First-principles data

Compound  Space group  Method  Result
ordered Mg₀.₆Zn₀.₄  Immm, orthorhombic  r2SCAN meta-GGA  reflectance (450 nm) 84 %; reflectance (550 nm) 83 %; reflectance (633 nm) 81 %; reflectance (650 nm) 80 %
LaY₂In₉  P4/mmm, tetragonal  r2SCAN meta-GGA  field gradient Vzz (La) 2.75 ×10²¹ V/m²; field gradient's asymmetry (La) 0.00; quadrupole coupling size (La) 13.7 MHz; highest NQR line (La) 2.94 MHz; field gradient Vzz (Y) -0.87 ×10²¹ V/m²; field gradient's asymmetry (Y) 0.00
Y₂Au₂Sn  P4/mbm, tetragonal  r2SCAN meta-GGA  reflectance (450 nm) 55 %; reflectance (550 nm) 61 %; reflectance (633 nm) 62 %; reflectance (650 nm) 61 %
Li₂IrCuH₆  P-3m1, trigonal  r2SCAN shifted to the HSE06 gap  refractive index at long wavelengths 2.02; electronic permittivity 4.07; refractive index at 589 nm 2.09; birefringence at long wavelengths 0.239; birefringence at 589 nm 0.280; onset of direct absorption at 1 per μm 2.95 eV
KGdTe₂  R-3m, rhombohedral  HSE06 hybrid DFT  theoretical band gap 1.9 eV
CrNi₄Zn₃  P4/mmm, tetragonal  r2SCAN meta-GGA  log moment slope with log volume 1.48; hydrostatic bulk modulus 164 GPa
C22H4F10N4O2  P-1  r2SCAN+rVV10  mean Bader basin volume (C) 8.3 Å³; mean Bader basin volume (H) 5.8 Å³; mean Bader basin volume (O) 14.0 Å³; mean Bader basin volume (N) 14.0 Å³; mean Bader basin volume (F) 14.6 Å³
ScCoNiP₂  I-4m2, tetragonal  r2SCAN meta-GGA  plasma frequency 2.08 eV; rms Fermi velocity 2.11 ×10⁵ m/s; resistivity times mean free path 33.1 ×10⁻¹⁶ Ω m²; lowest plasma frequency 1.77 eV; highest plasma frequency 2.59 eV; resistivity times mean free path along best axis 25.7 ×10⁻¹⁶ Ω m²